Calculated properties

La-doped monoclinic ZrO2 (P21/c) with La on 6.25% of cation sites and charge-compensating vacancies on 1.56% of O sites, epitaxially strained to the (111) plane of the polar phase at 0% biaxial strain, in its own lowest-energy orientation, single Zr30La2O63 SQS
functional: r2SCAN+rVV10
remark: not checked against measurements; the monoclinic phase is strongly distorted
calculated energy gap (counting any defect levels): 3.9 eV

gas-phase dissociative electron attachment e⁻ + Ti(allyl)Cl3 → Ti(allyl)Cl2 + Cl⁻
functional: ωB97M-V//ωB97X-D3(BJ)
remark: not checked against measurements
thermochemical threshold E_th(0 K): -0.25 eV

gas-phase dissociation SnH3(NEt2) → SnH3 + NEt2
functional: PBE0-D3(BJ)//ωB97X-D3(BJ)
remark: not checked against measurements
BDE at 0 K: 2.37 eV

Si(111) surface with each topmost Si atom bonded to one H atom, etch step (*Si)3Si(OH) + HF(g) → (*Si)2SiF(OH) + *SiH (HF breaking the Si-Si back bond), in-plane cell area of 1.15 nm²
functional: transition-state theory on HSE06-D3(BJ)//r2SCAN+rVV10
remark: r2SCAN+rVV10 missed its lab check on barriers
log10 of the reaction rate per free site in s⁻¹ from the gas phase at 1 Torr and 25 °C: -24.2
log10 of the reaction rate per free site in s⁻¹ from the gas phase at 1 Torr and 250 °C: -12.7
log10 of the reaction rate per free site in s⁻¹ from the gas phase at 1 Torr and 600 °C: -6.4
log10 of the rate constant in s⁻¹ for reaction from the adsorbed state at 25 °C: -21.7
log10 of the rate constant in s⁻¹ for reaction from the adsorbed state at 250 °C: -7.4
log10 of the rate constant in s⁻¹ for reaction from the adsorbed state at 600 °C: 0.2

amorphous HfO2 on amorphous In2O3, O atom (bonded to 1 H at 0.98 Å and 2 In at 2.05 to 2.15 Å; bonded to the added H; 2.9 Å into the amorphous In2O3 from the interface) at an O vacancy with added 2 H (charge +4; 0.3 Å into the amorphous In2O3 from the interface) in a stack
functional: HSE06 ΔSCF
remark: atoms' shifts narrowly missed their lab check; one small model of the interface; includes a wider rearrangement of the stack; atoms move off their sites; the passivant doesn't stay bonded at the defect
O 1s CLS vs. mean BE inside defect-free a-In2O3: 2.01 eV

aqueous Si-Br bond breaking on post-halogen-etch Si (Si(SiH3)3-Br cluster) with H3PO4 as the attacking species, associative pathway, 3 additional explicit waters, etchant concentration 1 mol/L
functional: ωB97M-V/C-PCM//B3LYP-D4
remark: this method missed its lab check; no saddle was found, so a constrained structure stands in for it
Gibbs free energy change ΔG on going from the separated reactants to the second TS (Si–Br scission) at 25 °C: 32.2 kJ/mol

amorphous In-Ga oxide (In:Ga = 1:1), O atom (bonded to 1 In and 2 Ga; 2.93 Å from the defect) at interstitial H (charge -1; as a hydroxyl; nearest metals Ga at 2.6 Å, In at 2.6 Å, In at 2.6 Å, In at 2.7 Å and In at 3.2 Å)
functional: LAK on r2SCAN geometries
remark: such values missed their lab check; a learned potential made the glass; it may ionize in a larger cell; metals trap two of the electrons, and in HSE06 such forms are almost never as stable as charge +1
nuclear quadrupole coupling constant C_Q of ¹⁷O: 5.48 MHz

monoclinic gallium(III) oxide, C(i) defect, charge 0, at a 3-fold site of O, C1 symmetry, local vibrational mode: the highest of 2, mainly a stretch of O-C
functional: PBEsol at r2SCAN's lattice
remark: its lab check passed, but had no case like this
mode frequency (harmonic): 1525 1/cm

polar orthorhombic (Pca21) ZrO2 with Sm on 6.25% of the cation sites and compensating vacancies on 1.56% of the O sites, stress-free, one quasi-random Zr30Sm2O63 cell, single domain, axis 1 the long one and 3 along the polarization as counted from fluorite
functional: r²SCAN
remark: not checked against measurements
elastic stiffness constant C44: 80 GPa
elastic stiffness constant C55: 71 GPa
elastic stiffness constant C66: 104 GPa

GaN(0001) after 1.0 HF per nm² adsorb on a surface having three Ga–OH and one Ga–H2O per four top-layer Ga atoms, reaction HF(g) → HF(surface, split or whole), cell area 1.05 nm²
functional: r2SCAN+rVV10
remark: not checked against measurements; the polar slab has an unscreened field; the starting surface has a lower form
mean ΔE_rxn from zero up to this coverage: -1.30 eV

Si(001)-2×1 with H background coverage around the reaction site and one Sb atom just beneath that site, reaction B2H6(g) → BH3* + BH3(g) (dissociative adsorption) at the two atoms of one dimer (bare Si and bare Si), surface supercell of 2.36 nm²
functional: rev-vdW-DF2//r2SCAN+rVV10
remark: r2SCAN+rVV10 missed its lab check on barriers; the products lie above the transition state; the saddle covers only part of the step
E_a (relative to the adsorbed state): 0.78 eV
E_TS − E(separated reactants): 0.53 eV
energetic span δE, max(E_j − E_i) with state j after state i, desorption included: 1.15 eV

gas-phase reaction Ir(dmp)3 → Ir(dmp)2 + dmp, dmp: 3-dimethylaminopropyl
functional: a collision-limit estimate on PBE0-D3(BJ)
remark: not checked against measurements
log10(k∞,max/s⁻¹) at 200 °C: -7.4
log10(k∞,max/s⁻¹) at 300 °C: -2.1
log10(k∞,max/s⁻¹) at 400 °C: 1.5